DFT results

[r²SCAN with spin–orbit coupling] Ag2SeO4 (space group Fddd), holes (remark: The undoped crystal's own electrons and holes change the coefficient by 10 μV/K or more up to 10¹⁸ per cm³ at 600 K and up to 10¹⁹ at 900 K, and the second set's often at heavier doping and lower temperature too. Those values, of which some even have their sign reversed, hang on the gap, and on giving electrons and holes the same relaxation time. r2SCAN usually makes a gap too narrow. HSE06 gives these bands a gap of 2.16 eV): highest power factor over relaxation time (300 K) = 19 ×10¹⁰ W/(m K² s), highest power factor over relaxation time (600 K) = 23 ×10¹⁰ W/(m K² s), highest power factor over relaxation time (900 K) = 24 ×10¹⁰ W/(m K² s)
[HSE06 with spin–orbit coupling] Mo₂WSe₆ (space group P3m1), electron transport: Seebeck coefficient at 300 K (doping 1e+18 per cm³) = -588 μV/K, Seebeck coefficient at 300 K (doping 1e+19 per cm³) = -392 μV/K, Seebeck coefficient at 300 K (doping 1e+20 per cm³) = -208 μV/K, Seebeck coefficient at 300 K (doping 1e+21 per cm³) = -65 μV/K
[r²SCAN+U] SrNi(SeO4)2 (space group R-3): mean on site force constant (Sr) = 50 N/m, mean on site force constant (Ni) = 186 N/m, mean on site force constant (Se) = 941 N/m, mean on site force constant (O) = 265 N/m
[r²SCAN+rVV10] L-antimony(III) oxyfluoride (remark: without LO-TO splitting): highest zone-center phonon frequency = 619 cm⁻¹
[r²SCAN+U] MnCrTiP₃O₁₂ (space group R3c), at 600 K: frequency below which heat is carried (50%) = 58 cm-1, frequency below which heat is carried (90%) = 240 cm-1
[r²SCAN+U] Ni₃ZnO₇ (space group R3̄): highest phonon frequency = 734 cm-1, highest longitudinal phonon frequency at gamma = 725 cm-1, mean phonon frequency = 448 cm-1, Debye temperature of the mean phonon frequency = 859 K, widest phonon gap = 38 cm-1, zero point energy = 83.3 meV/atom
[DFT (r2SCAN)] LiBa₄CuO₁₀C₂ (space group I4̄2m): rms displacement at 298 K (C, c) = 0.091 Å, rms displacement at 298 K (C, perpendicular to c) = 0.092 Å, rms displacement at 298 K (O, c) = 0.125 Å, rms displacement at 298 K (O, perpendicular to c) = 0.115 Å
[r²SCAN+rVV10] Rb6OBr4 (space group R-3c): mean phonon frequency (Rb) = 77 cm-1, mean phonon frequency (O) = 256 cm-1, mean phonon frequency (Br) = 73 cm-1